Computed values

[HSE] NiRuAl2 [I-4m2, no. 119]: theoretical band gap = 0.00 eV
[SevenNet-l3i5 (machine-learned potential)] CaPdAlSi2 [I-4m2, no. 119], under biaxial strain of +3.6% in the (100) plane: lowest ω_opt(Γ) (< 0 if imaginary) = -49.77 cm^-1
[r²SCAN] LaMnGe [P4/nmm, no. 129] (remark: doubtful: it relaxed to a cell whose proportions differ from the given one's by over 8%; without LO-TO splitting): top zone-centre optical mode = 199 cm^-1
[PET-OMat-S (machine-learned potential)] LaPtCu4 [F-43m]: polycrystalline longitudinal sound velocity = 3.796 km s⁻¹, aggregate shear-wave velocity VS = 1.657 km s⁻¹, Debye temperature ΘD from the average sound velocity = 222.9 K